Crystal  Symmetry  Case  Theory  Result  experimental value
In2AlAsSb2  I-4m2  (100) surface, 8.8 Å film  PBEsol+D3(BJ)  conduction band minimum below the vacuum level 3.78 eV  -
CrGaSe3  #2  -  rVV10  maximum site-projected spin moment 2.925 μB  -
Ca2MgPd4Sb3  #115  -  SG4  density of states within about 0.4 eV of the Fermi energy 0.478 states/eV per atom  -
HP3-SiS2  -  silicon-site selenium, 1/8 substitution  DFT-PBEsol  substitution energy E_sub 3.75 eV  -
La3In3Sc2O12  #146  -  MGGAC  computed bandgap energy 3.31 eV  -
Ni2B  #62  (001) facet, thickness t = 9.3 Å  DFT-HSE06  computed bandgap energy 0.00 eV  bulk Ni2B (I4/mcm): band gap 0 eV (metallic, no gap)
Sr3In4Ga2  #12  -  DFT-PBEsol  Debye temperature (elastic) 229.7 K  -
CaMg5AlGa  #15  -  BEEF-vdW  density of states within about 0.4 eV of the Fermi energy 0.383 states/eV per atom  -